First-principles data

Crystal & Symmetry & System & Theory & Remark & Result \\
\hline
pristine W(110) & - & C atom (bonded to 2 H, C and Ru, and to 2 W of the surface) of intact adsorbed (2,4-dimethylpentadienyl)(ethylcyclopentadienyl)ruthenium, surface coverage 0.88 nm⁻² & RPBE ΔSCF on r2SCAN+rVV10 geometries & not checked against measurements; partly dissociated, with a bond stretched by over 18% & core-level C 1s binding-energy shift (relative to C bonded to 2 H, C and Ru in gaseous Ru(EtCp)(dmpd), after adding the adsorbate-free surface's work function) 0.32 eV \\
gas-phase reaction Co(MeCp)2 + NH3 → Co(MeCp)(NH2) + MeCpH & - & - & transition-state theory on ωB97M-V//PBE0-D3(BJ) & not checked against measurements; a ground state's spin is unsure; the products need a change of spin; the barrier from the reactants' complex may be much higher & log10 of the rate per molecule in s⁻¹ under 100 Pa of the co-reactant (200 °C) -13.0; log10 of the rate per molecule in s⁻¹ under 100 Pa of the co-reactant (300 °C) -10.4; log10 of the rate per molecule in s⁻¹ under 100 Pa of the co-reactant (400 °C) -8.5 \\
Si(CH$_{3}$)$_{2}$(NH$_{2}$)–NHSiH$_{3}$ + H$_{3}$O⁺(aq) (Si–N acid hydrolysis, SiCN cluster model) & - & 3 additional explicit H₂O, etchant at 1 mol L⁻¹, alternative pathway (associative) rather than the lowest found & PBE0-D3(BJ)/SMD//B3LYP-D4 & this method missed its lab check; ωB97M-V's Si-N barriers are far below those from measured etch rates & Gibbs energy barrier at 25 °C (largest rise from the reactants or any minimum reached first) 66.1 kJ/mol \\
the gas-phase dissociative electron attachment e⁻ + GaH(NMe2)2 → GaH(NMe2) + NMe2⁻ & - & - & B2GP-PLYP-D3(BJ)//ωB97X-D3(BJ) & not checked against measurements & thermochemical threshold energy at 0 K 2.78 eV \\
BP & F-43m & Frank partial of vacancy type, Burgers vector 1/3⟨111⟩, line along ⟨110⟩, fault plane (111), core structure: 5/7 ring, with every atom fourfold, dipole array with cores 13 Å apart & HSE06 on r2SCAN geometries & not checked against measurements; the cell has little or no gap, so it may not be converged; an electronic state is unsure & line energy (core, elastic and stacking fault parts, mean of the B and P cores) 2.323 eV/Å \\
low-density a-InGaZnO$_{4}$ (ρ = 5.24 g/cm³) & - & Zn atom (bonded to 3 O; to 4 O without the defect; 3.32 Å from the defect) at interstitial H (charge -1; as a hydroxyl; nearest metals Ga at 2.5 Å, Ga at 2.7 Å, In at 2.7 Å, Ga at 3.3 Å and Zn at 3.3 Å) & r2SCAN & not checked against measurements; a learned potential made the glass; metals trap two of the electrons, and in HSE06 such forms are almost never as stable as charge +1; includes a lasting rearrangement of the glass; without the cell's charged background, about 0.2 eV higher per unit of positive charge; with the core hole its sign may differ & initial-state Zn 1s binding-energy shift (relative to its element's mean in the defect-free film) 0.32 eV; initial-state Zn 1s binding-energy shift (relative to the same atom without the defect) 0.46 eV \\
reaction Ir(C2H4)2Cp(g) + 5/2 CH3CH2OH(g) → Ir(s) + 5/2 CH3CHO(g) + 9/2 C2H4(g) & - & - & CCSD(T) with measured sublimation enthalpies & - & reaction enthalpy at 298 K 2.05 eV \\
clean TiN(100) & - & Si atom (in C4H12NSi; bonded to N and 2 C, and to Ti of the surface) of the adsorbed product of the step SiMe2(NMe2)2 → SiMe2(NMe2)* + NMe2*, surface coverage 0.86 nm⁻² & r2SCAN ΔSCF on r2SCAN+rVV10 geometries & not checked against measurements; the product may have lower forms & initial-state part of the Si 2p3/2 shift (relative to Si bonded to 2 N and 2 C in gaseous SiMe2(NMe2)2, after adding the adsorbate-free surface's work function) -0.74 eV \\